DFT results

[r2SCAN+rVV10] TiN(111), with a full layer of NH in the places of the next N, reaction N-TiF3* + NH3 → N-TiF2(NH2)* + HF (co-reactant's ligand exchange; following N-H* + TiF4 → N-TiF3* + HF; the grafted Ti is bonded to one N of the surface), 0.93 nm² cell: Bader charge of the reacting Ti atom at the transition state = 2.22 e, Bader charge of the reacting F atom at the transition state = -0.80 e, Bader charge of the reacting N atom at the transition state = -1.28 e, Bader charge of the reacting H atom at the transition state = 0.58 e